{"formula": "BaRuIrGe2", "sg": "I-4m2, #119", "xc": "r2SCAN+SOC", "calculated band gap E_g [eV]": 0.00}
{"formula": "Y3RuI3", "sg": "P21/m", "xc": "MS2", "calculated electronic gap between occupied and empty levels [eV]": 0.000}